DFT results

Crystal; Space group; System; Functional; Result
AgPb2Cu2V3O12; I41/acd; -; r²SCAN+U; "volumetric mass density 6.38 g/cm³; formation energy with respect to competing phases 33 meV atom⁻¹"
Hf2B2C; P63/mmc; (20-23) surface; r2SCAN; surface formation energy 3.04 J/m²